Calculated properties

Within LDA, TaPt₂Se₃Te₃ (P3m1) is found to have a DOS within ~0.2 eV of EF of 0.468 states/eV per atom.